Zr4InSiC2 (No. 187)
functional: DFT (PBEsol)
elastic constant C33: 255.4 GPa
elastic constant C44: 96.89 GPa
Poisson's ratio (Hill average): 0.230
longitudinal speed of sound in a polycrystal: 6.392 km/s
transverse speed of sound in a polycrystal: 3.785 km/s
elastic Debye temperature: 486.9 K

Ag2ZrCl6 (No. 148)
functional: rVV10
elastic constant C33: 34.49 GPa
elastic constant C44: 6.44 GPa
Poisson's ratio (Hill average): 0.375
longitudinal speed of sound in a polycrystal: 2.889 km/s
transverse speed of sound in a polycrystal: 1.290 km/s
elastic Debye temperature: 148.7 K